## Sc2In2GaN5 (scandium indium gallium nitride) in R-3m
PET-OMAD-S (machine-learned potential) results
lowest optical phonon at the zone centre (negative if imaginary): 77.42 cm⁻¹
mean lattice thermal conductivity at 300 K: 6.199 W/(m K)
lattice thermal conductivity across the c axis at 300 K: 6.902 W/(m K)
lattice thermal conductivity along the c axis at 300 K: 4.795 W/(m K)
mean lattice thermal conductivity at 300 K with a single isotope of each element: 6.215 W/(m K)

## Ba4Se3Te in I4/mmm, -0.5% uniaxial strain along [110]
r2SCAN results
lowest optical phonon at the zone centre (negative if imaginary): 48.94 cm⁻¹
mean electronic relative permittivity: 4.914
long-wavelength refractive index (mean over directions): 2.217

## intermetallic LaScGa2 in P4/mmm, -0.5% uniaxial strain along [001]
HISS results
lowest optical phonon at the zone centre (negative if imaginary): 86.70 cm⁻¹

## intermetallic HfZr3Zn2 in P4mm, on the lattice of HfZr3Cu2
r2SCAN results
lowest optical phonon at the zone centre (negative if imaginary): 80.55 cm⁻¹